Formula; System; Method; Remark; Harmonic wavenumber [cm-1]
bare rhodium (111) substrate; band of the C-O stretch of O bonded to C and Rh (one mode per cell) at the reacting site after the step CoCp(CO)2 → Co(C5H5)(CO)* + CO*, 1.0 nm² surface cell; GGA-PBEsol; "such values missed their lab check in r2SCAN+rVV10; the product may have lower forms"; 1456